Relaxed structures from a DFT study of interstitial Cl at the 1/2⟨110⟩ edge dislocation in Ag (Fm-3m)

They can include metastable forms and reference structures, such as a clean host or a free molecule. Learned potentials proposed many of the starting structures, and made any amorphous part.

The defect in the perfect supercell (Ag288Cl), relaxed in PBEsol with the first 44 atoms held:
289
Lattice="22.9323 0 0 11.4661 21.0646 0 0 0 9.93" pbc="T T T"
Ag 8.6 0 0
Ag 5.733 7.022 0
Ag 8.6 7.022 0
Ag 11.466 7.022 0
Ag 20.066 14.043 0
Ag 8.6 4.681 1.655
Ag 17.199 11.703 1.655
Ag 20.066 11.703 1.655
Ag 22.932 11.703 1.655
Ag 20.066 18.724 1.655
Ag 7.166 7.022 2.483
Ag 10.033 7.022 2.483
Ag 18.633 14.043 2.483
Ag 21.499 14.043 2.483
Ag 8.6 2.341 3.31
Ag 14.333 9.362 3.31
Ag 25.799 9.362 3.31
Ag 20.066 16.384 3.31
Ag 7.166 4.681 4.138
Ag 10.033 4.681 4.138
Ag 18.633 11.703 4.138
Ag 21.499 11.703 4.138
Ag 8.6 0 4.965
Ag 5.733 7.022 4.965
Ag 8.6 7.022 4.965
Ag 11.466 7.022 4.965
Ag 20.066 14.043 4.965
Ag 8.6 4.681 6.62
Ag 17.199 11.703 6.62
Ag 20.066 11.703 6.62
Ag 22.932 11.703 6.62
Ag 20.066 18.724 6.62
Ag 7.166 7.022 7.448
Ag 10.033 7.022 7.448
Ag 18.633 14.043 7.448
Ag 21.499 14.043 7.448
Ag 8.6 2.341 8.275
Ag 14.333 9.362 8.275
Ag 25.799 9.362 8.275
Ag 20.066 16.384 8.275
Ag 7.166 4.681 9.103
Ag 10.033 4.681 9.103
Ag 18.633 11.703 9.103
Ag 21.499 11.703 9.103
Ag 5.756 0.002 0.001
Ag 11.442 0.001 -0.001
Ag 20.067 0 0.01
Ag 14.332 7.022 -0.001
Ag 8.6 13.993 0.024
Ag 11.494 13.992 0.008
Ag 28.638 13.992 0.01
Ag 18.639 2.424 0.747
Ag 21.496 2.43 0.745
Ag 1.441 2.345 0.833
Ag 4.31 2.345 0.833
Ag 7.17 2.344 0.832
Ag 10.027 2.343 0.831
Ag 12.888 2.343 0.834
Ag 15.759 2.343 0.836
Ag 7.165 9.346 0.837
Ag 10.033 9.347 0.837
Ag 12.903 9.352 0.83
Ag 15.769 9.363 0.82
Ag 18.634 9.374 0.817
Ag 21.5 9.373 0.817
Ag 24.364 9.362 0.821
Ag 27.228 9.351 0.83
Ag 10.103 16.272 0.829
Ag 30.032 16.27 0.831
Ag 12.943 16.362 0.826
Ag 15.791 16.374 0.818
Ag 18.642 16.38 0.823
Ag 21.493 16.378 0.823
Ag 24.345 16.372 0.818
Ag 27.192 16.361 0.827
Ag 31.533 18.447 1.344
Ag 17.195 4.716 1.635
Ag 20.067 4.729 1.629
Ag 22.939 4.718 1.633
Ag 14.38 18.712 1.646
Ag 25.754 18.708 1.648
Ag 2.869 4.684 1.656
Ag 5.736 4.684 1.657
Ag 11.463 4.683 1.658
Ag 14.33 4.684 1.658
Ag 8.599 11.668 1.674
Ag 11.472 11.671 1.667
Ag 14.342 11.688 1.652
Ag 25.79 11.688 1.652
Ag 28.659 11.67 1.667
Ag 11.497 18.714 1.656
Ag 17.224 18.719 1.651
Ag 22.909 18.718 1.652
Ag 28.636 18.708 1.661
Ag 18.325 0.25 2.329
Ag 21.801 0.258 2.326
Ag 4.349 0.002 2.484
Ag 7.178 0.001 2.483
Ag 10.017 0 2.485
Ag 12.847 0.001 2.485
Ag 4.299 7.018 2.482
Ag 12.9 7.018 2.483
Ag 15.763 7.037 2.475
Ag 24.369 7.037 2.474
Ag 18.631 7.051 2.465
Ag 21.502 7.053 2.464
Ag 10.037 13.987 2.503
Ag 12.925 14 2.479
Ag 15.778 14.035 2.477
Ag 24.353 14.033 2.478
Ag 27.206 13.999 2.481
Ag 30.095 13.987 2.505
Ag 13.019 21.062 2.487
Ag 27.107 21.061 2.488
Ag 5.749 2.347 3.315
Ag 11.45 2.347 3.317
Ag 2.902 2.359 3.316
Ag 14.294 2.358 3.317
Ag 17.136 2.446 3.336
Ag 20.063 2.389 3.285
Ag 22.993 2.45 3.332
Ag 5.731 9.347 3.319
Ag 8.6 9.346 3.321
Ag 11.469 9.348 3.318
Ag 17.197 9.377 3.302
Ag 20.066 9.379 3.3
Ag 22.935 9.378 3.301
Ag 11.53 16.278 3.284
Ag 28.605 16.275 3.289
Ag 31.534 16.336 3.336
Ag 14.372 16.367 3.304
Ag 17.216 16.378 3.303
Ag 22.917 16.378 3.305
Ag 25.763 16.365 3.305
Cl 31.534 19.896 3.312
Ag 4.313 4.691 4.143
Ag 12.887 4.69 4.144
Ag 15.741 4.725 4.142
Ag 18.629 4.738 4.117
Ag 21.503 4.738 4.114
Ag 24.392 4.725 4.139
Ag 12.903 11.688 4.145
Ag 15.766 11.706 4.137
Ag 24.366 11.706 4.139
Ag 27.229 11.687 4.146
Ag 13.025 18.729 4.133
Ag 15.819 18.724 4.135
Ag 18.649 18.724 4.136
Ag 21.488 18.723 4.138
Ag 24.317 18.722 4.137
Ag 27.113 18.727 4.134
Ag 7.163 11.672 4.156
Ag 10.034 11.673 4.155
Ag 10.341 18.471 4.292
Ag 29.798 18.468 4.292
Ag 20.066 7.057 4.946
Ag 0.03 0.017 4.961
Ag 2.912 0.017 4.973
Ag 5.758 0.006 4.969
Ag 11.443 0.006 4.969
Ag 14.286 0.012 4.974
Ag 17.169 0.01 4.965
Ag 14.324 7.036 4.968
Ag 25.807 7.036 4.968
Ag 17.193 7.054 4.953
Ag 22.939 7.055 4.953
Ag 8.599 13.996 4.992
Ag 11.471 14.008 4.986
Ag 14.335 14.041 4.963
Ag 17.202 14.042 4.963
Ag 22.929 14.041 4.964
Ag 25.796 14.04 4.964
Ag 28.66 14.007 4.987
Ag 20.063 0.279 5.279
Ag 7.173 2.346 5.797
Ag 10.024 2.345 5.797
Ag 1.475 2.364 5.793
Ag 4.322 2.353 5.803
Ag 12.875 2.35 5.803
Ag 15.722 2.362 5.795
Ag 18.561 2.454 5.792
Ag 21.567 2.455 5.789
Ag 7.165 9.351 5.804
Ag 10.031 9.351 5.803
Ag 12.897 9.362 5.801
Ag 15.763 9.373 5.79
Ag 18.633 9.378 5.784
Ag 21.501 9.378 5.783
Ag 24.37 9.374 5.79
Ag 27.234 9.362 5.799
Ag 12.907 16.382 5.785
Ag 15.778 16.382 5.786
Ag 18.639 16.381 5.789
Ag 21.495 16.381 5.788
Ag 24.356 16.38 5.787
Ag 27.225 16.38 5.788
Ag 10.028 16.3 5.874
Ag 30.102 16.295 5.875
Ag 2.884 4.695 6.627
Ag 5.742 4.687 6.624
Ag 11.457 4.686 6.626
Ag 14.315 4.693 6.629
Ag 17.172 4.733 6.613
Ag 20.066 4.732 6.597
Ag 22.959 4.732 6.61
Ag 8.599 11.681 6.643
Ag 11.466 11.688 6.637
Ag 14.334 11.703 6.621
Ag 25.798 11.703 6.621
Ag 28.664 11.687 6.637
Ag 14.386 18.723 6.626
Ag 17.224 18.723 6.621
Ag 22.91 18.722 6.619
Ag 25.751 18.722 6.627
Ag 31.531 18.724 6.61
Ag 11.551 18.732 6.684
Ag 28.583 18.729 6.683
Ag 1.49 0.016 7.431
Ag 4.334 0.007 7.449
Ag 7.177 0.003 7.45
Ag 10.021 0.003 7.449
Ag 12.865 0.005 7.449
Ag 15.709 0.012 7.433
Ag 4.306 7.024 7.45
Ag 15.756 7.038 7.445
Ag 24.374 7.039 7.444
Ag 18.63 7.053 7.431
Ag 21.501 7.053 7.429
Ag 12.908 14.034 7.447
Ag 15.773 14.04 7.441
Ag 24.359 14.039 7.442
Ag 27.223 14.031 7.448
Ag 18.571 0.01 7.505
Ag 21.562 0.01 7.502
Ag 12.893 7.024 7.451
Ag 10.033 14.01 7.49
Ag 30.098 14.008 7.491
Ag 20.064 2.35 8.216
Ag 2.886 2.35 8.284
Ag 5.743 2.347 8.283
Ag 11.455 2.345 8.283
Ag 14.313 2.348 8.285
Ag 17.165 2.37 8.261
Ag 22.965 2.373 8.257
Ag 8.6 9.347 8.284
Ag 5.732 9.352 8.283
Ag 11.467 9.352 8.283
Ag 17.198 9.373 8.267
Ag 20.066 9.378 8.266
Ag 22.933 9.373 8.267
Ag 11.5 16.354 8.29
Ag 14.353 16.376 8.266
Ag 17.211 16.38 8.267
Ag 22.923 16.377 8.267
Ag 25.78 16.375 8.267
Ag 28.633 16.351 8.293
Ag 31.534 16.375 8.335
Ag 30.036 18.714 9.049
Ag 33.027 18.714 9.047
Ag 4.307 4.686 9.108
Ag 12.893 4.684 9.109
Ag 15.758 4.691 9.103
Ag 18.632 4.714 9.06
Ag 21.5 4.717 9.059
Ag 24.375 4.693 9.102
Ag 7.164 11.671 9.121
Ag 10.035 11.672 9.12
Ag 12.909 11.686 9.105
Ag 15.772 11.701 9.099
Ag 24.36 11.7 9.1
Ag 27.224 11.686 9.106
Ag 12.957 18.712 9.117
Ag 15.801 18.72 9.101
Ag 18.645 18.721 9.102
Ag 21.49 18.722 9.1
Ag 24.332 18.718 9.101
Ag 27.177 18.709 9.119
Ag 2.915 0.002 9.924
Ag 14.28 0.002 9.925
Ag 17.2 7.037 9.913
Ag 20.066 7.044 9.907
Ag 22.934 7.038 9.914
Ag 25.8 7.022 9.929
Ag 14.351 14.031 9.921
Ag 17.208 14.039 9.925
Ag 22.924 14.038 9.927
Ag 25.782 14.03 9.923
Ag 11.55 21.06 9.867
Ag 28.58 21.058 9.867

The defect in the perfect supercell (Ag288Cl), relaxed in PBEsol with the first 38 atoms held:
289
Lattice="22.9323 0 0 11.4661 21.0646 0 0 0 9.93" pbc="T T T"
Ag 11.466 7.022 0
Ag 14.333 7.022 0
Ag 22.932 14.043 0
Ag 25.799 14.043 0
Ag 12.899 2.341 0.828
Ag 7.166 9.362 0.828
Ag 24.366 16.384 0.828
Ag 11.466 4.681 1.655
Ag 22.932 11.703 1.655
Ag 25.799 11.703 1.655
Ag 10.033 7.022 2.483
Ag 12.899 7.022 2.483
Ag 24.366 14.043 2.483
Ag 8.6 9.362 3.31
Ag 17.199 9.362 3.31
Ag 12.899 4.681 4.138
Ag 21.499 11.703 4.138
Ag 24.366 11.703 4.138
Ag 27.232 11.703 4.138
Ag 11.466 7.022 4.965
Ag 14.333 7.022 4.965
Ag 22.932 14.043 4.965
Ag 25.799 14.043 4.965
Ag 12.899 2.341 5.793
Ag 7.166 9.362 5.793
Ag 24.366 16.384 5.793
Ag 11.466 4.681 6.62
Ag 22.932 11.703 6.62
Ag 25.799 11.703 6.62
Ag 10.033 7.022 7.448
Ag 12.899 7.022 7.448
Ag 24.366 14.043 7.448
Ag 8.6 9.362 8.275
Ag 17.199 9.362 8.275
Ag 12.899 4.681 9.103
Ag 21.499 11.703 9.103
Ag 24.366 11.703 9.103
Ag 27.232 11.703 9.103
Ag 8.599 14.037 0.002
Ag 11.457 13.966 0.022
Ag 14.341 13.967 0.02
Ag 17.199 14.037 0.002
Ag 20.157 21.062 0.001
Ag 28.574 21.062 0.002
Ag 3.336 0.246 0.213
Ag 22.468 0.232 0.2
Ag 10.06 2.348 0.835
Ag 15.737 2.35 0.836
Ag 1.43 2.403 0.787
Ag 7.228 2.365 0.845
Ag 18.567 2.365 0.844
Ag 10.029 9.349 0.834
Ag 12.898 9.344 0.839
Ag 15.768 9.35 0.835
Ag 18.63 9.373 0.823
Ag 21.498 9.375 0.818
Ag 24.366 9.383 0.811
Ag 27.232 9.375 0.819
Ag 10.047 16.372 0.826
Ag 15.752 16.374 0.824
Ag 18.638 16.376 0.823
Ag 21.505 16.378 0.824
Ag 27.228 16.377 0.824
Ag 30.094 16.374 0.824
Ag 4.425 2.536 0.853
Ag 21.373 2.524 0.853
Ag 12.898 16.188 0.977
Ag 2.873 4.746 1.619
Ag 22.924 4.745 1.618
Ag 17.224 18.718 1.641
Ag 20.084 18.718 1.649
Ag 22.939 18.72 1.648
Ag 25.794 18.719 1.647
Ag 28.649 18.718 1.647
Ag 31.507 18.717 1.64
Ag 8.621 4.696 1.661
Ag 14.321 4.686 1.658
Ag 17.173 4.697 1.664
Ag 5.784 4.759 1.672
Ag 20.015 4.756 1.671
Ag 8.6 11.701 1.659
Ag 11.461 11.667 1.677
Ag 14.335 11.668 1.677
Ag 17.197 11.703 1.659
Ag 20.066 11.708 1.653
Ag 28.666 11.704 1.653
Ag 11.444 18.71 1.68
Ag 14.355 18.712 1.681
Ag 1.431 0.022 2.429
Ag 24.365 7.07 2.449
Ag 7.258 0.009 2.501
Ag 10.071 0.001 2.491
Ag 12.898 -0.001 2.485
Ag 15.727 0.002 2.488
Ag 18.542 0.006 2.5
Ag 7.181 7.048 2.488
Ag 15.758 7.024 2.486
Ag 18.616 7.049 2.486
Ag 4.303 7.052 2.472
Ag 21.495 7.05 2.471
Ag 10.036 14.037 2.492
Ag 15.759 14.037 2.492
Ag 18.635 14.041 2.478
Ag 21.503 14.041 2.48
Ag 27.228 14.04 2.479
Ag 30.094 14.037 2.476
Ag 4.475 0.001 2.56
Ag 21.326 0 2.552
Ag 12.898 13.959 2.555
Ag 2.892 2.359 3.217
Ag 22.904 2.358 3.219
Ag 11.475 2.346 3.318
Ag 14.32 2.346 3.317
Ag 5.785 2.371 3.333
Ag 8.632 2.356 3.327
Ag 17.164 2.354 3.327
Ag 20.011 2.368 3.333
Ag 5.734 9.372 3.308
Ag 11.464 9.351 3.321
Ag 14.332 9.351 3.322
Ag 20.066 9.372 3.303
Ag 22.932 9.381 3.299
Ag 25.801 9.38 3.299
Ag 17.21 16.375 3.297
Ag 20.074 16.38 3.302
Ag 22.936 16.381 3.308
Ag 25.798 16.38 3.306
Ag 28.658 16.378 3.301
Ag 31.519 16.373 3.297
Ag 11.458 16.365 3.359
Ag 14.34 16.367 3.361
Ag 4.301 4.689 4.113
Ag 7.186 4.699 4.149
Ag 10.043 4.689 4.146
Ag 15.752 4.688 4.146
Ag 18.612 4.695 4.147
Ag 21.497 4.685 4.112
Ag 24.365 4.751 4.055
Ag 7.162 11.699 4.133
Ag 10.031 11.698 4.147
Ag 15.768 11.697 4.146
Ag 18.638 11.699 4.132
Ag 12.9 18.735 4.137
Ag 15.803 18.696 4.143
Ag 18.65 18.721 4.134
Ag 21.509 18.719 4.13
Ag 24.366 18.72 4.13
Ag 27.224 18.719 4.128
Ag 30.082 18.719 4.133
Ag 32.927 18.694 4.142
Ag 12.899 11.67 4.173
Ag 14.428 21.062 4.811
Ag 34.298 21.059 4.806
Ag 22.931 7.048 4.938
Ag 25.801 7.047 4.939
Ag 5.805 0 4.998
Ag 8.639 0.002 4.974
Ag 11.479 -0.001 4.967
Ag 14.32 -0.001 4.965
Ag 17.158 0.001 4.972
Ag 19.992 -0.002 4.993
Ag 5.734 7.024 4.955
Ag 8.604 7.026 4.969
Ag 17.195 7.022 4.967
Ag 20.067 7.02 4.951
Ag 8.582 14.03 4.955
Ag 11.459 14.026 4.999
Ag 14.34 14.024 4.999
Ag 17.217 14.03 4.954
Ag 20.074 14.04 4.958
Ag 28.657 14.04 4.958
Ag 1.434 2.513 5.624
Ag 4.293 2.34 5.765
Ag 10.043 2.346 5.804
Ag 15.752 2.346 5.803
Ag 18.612 2.348 5.808
Ag 21.504 2.336 5.763
Ag 7.183 2.35 5.807
Ag 12.9 9.342 5.803
Ag 15.771 9.349 5.793
Ag 10.031 9.352 5.794
Ag 18.641 9.35 5.783
Ag 21.5 9.368 5.779
Ag 24.367 9.375 5.78
Ag 27.234 9.369 5.782
Ag 9.997 16.358 5.783
Ag 12.9 16.371 5.831
Ag 15.803 16.359 5.783
Ag 18.649 16.379 5.782
Ag 21.507 16.378 5.786
Ag 27.225 16.377 5.785
Ag 30.083 16.379 5.782
Ag 2.875 4.729 6.581
Ag 5.735 4.679 6.606
Ag 8.605 4.685 6.628
Ag 14.326 4.683 6.625
Ag 17.192 4.682 6.628
Ag 20.064 4.677 6.605
Ag 22.924 4.728 6.58
Ag 8.58 11.676 6.613
Ag 11.459 11.663 6.632
Ag 14.341 11.662 6.631
Ag 17.222 11.672 6.609
Ag 20.075 11.699 6.615
Ag 28.658 11.702 6.617
Ag 11.455 18.701 6.606
Ag 14.345 18.702 6.603
Ag 17.21 18.72 6.633
Ag 20.08 18.715 6.609
Ag 22.938 18.717 6.611
Ag 25.794 18.718 6.61
Ag 28.652 18.714 6.608
Ag 31.522 18.716 6.633
Ag 1.425 0.239 6.924
Ag 4.331 0.008 7.428
Ag 21.462 0.006 7.427
Ag 4.305 7.045 7.425
Ag 7.166 7.022 7.442
Ag 15.767 7.016 7.45
Ag 18.632 7.019 7.442
Ag 21.493 7.044 7.425
Ag 24.366 7.047 7.421
Ag 9.982 13.958 7.434
Ag 15.816 13.957 7.433
Ag 18.655 14.03 7.44
Ag 21.507 14.038 7.445
Ag 27.223 14.038 7.444
Ag 30.076 14.031 7.441
Ag 18.683 21.059 7.442
Ag 21.525 21.061 7.445
Ag 24.364 21.061 7.444
Ag 27.203 21.06 7.444
Ag 30.045 21.058 7.441
Ag 12.9 13.963 7.458
Ag 2.884 2.398 8.229
Ag 22.912 2.397 8.231
Ag 11.348 16.188 8.223
Ag 14.451 16.191 8.221
Ag 5.738 2.337 8.273
Ag 8.609 2.339 8.284
Ag 11.47 2.341 8.277
Ag 14.325 2.341 8.279
Ag 17.185 2.339 8.285
Ag 20.055 2.337 8.273
Ag 11.465 9.343 8.283
Ag 14.336 9.342 8.283
Ag 5.736 9.371 8.268
Ag 20.063 9.37 8.266
Ag 22.931 9.376 8.261
Ag 25.801 9.376 8.261
Ag 17.244 16.363 8.269
Ag 20.087 16.373 8.267
Ag 22.938 16.376 8.271
Ag 25.793 16.376 8.271
Ag 28.645 16.371 8.268
Ag 31.488 16.36 8.271
Ag 4.31 4.734 9.067
Ag 7.166 4.681 9.1
Ag 10.035 4.682 9.104
Ag 15.761 4.681 9.107
Ag 18.629 4.682 9.102
Ag 21.484 4.734 9.071
Ag 24.365 4.713 9.063
Ag 7.165 11.701 9.104
Ag 10.026 11.671 9.114
Ag 12.899 11.656 9.118
Ag 15.775 11.671 9.112
Ag 18.635 11.705 9.1
Ag 12.895 18.088 9.125
Ag 15.797 18.706 9.106
Ag 18.677 18.7 9.091
Ag 21.521 18.712 9.091
Ag 24.365 18.715 9.092
Ag 27.21 18.711 9.094
Ag 30.055 18.699 9.09
Ag 32.934 18.703 9.108
Cl 12.912 20.418 9.092
Ag 5.738 7.045 9.918
Ag 8.598 7.018 9.926
Ag 17.199 7.022 9.927
Ag 20.058 7.047 9.918
Ag 22.931 7.054 9.901
Ag 25.799 7.054 9.901
Ag 20.069 14.041 9.928
Ag 28.662 14.039 9.927
Ag 17.413 21.062 9.925
Ag 22.958 21.061 9.927
Ag 25.775 21.06 9.929
Ag 31.319 21.06 9.925
